ZnGeAs2 (Pbam) was studied in r²SCAN with spin-orbit coupling, where its E$_{inv}$ (r2SCAN, negative for inverted bands) equals -0.08 eV. KTaSe$_3$ (P6$_3$/mmc) was studied in r²SCAN with spin-orbit coupling, where its E$_{inv}$ (r2SCAN, negative for inverted bands) equals -0.60 eV. FeNiAs$_6$ (C2/m) was studied in r²SCAN with spin-orbit coupling, where its E$_{inv}$ (r2SCAN, negative for inverted bands) equals -0.40 eV. InGe$_3$Te (R$\bar{3}$m) was studied in r²SCAN with spin-orbit coupling, where its E$_{inv}$ (r2SCAN, negative for inverted bands) equals 0.04 eV. Sc$_2$Te$_3$ (C2/m) was studied in r²SCAN with spin-orbit coupling, where its E$_{inv}$ (r2SCAN, negative for inverted bands) equals -0.08 eV.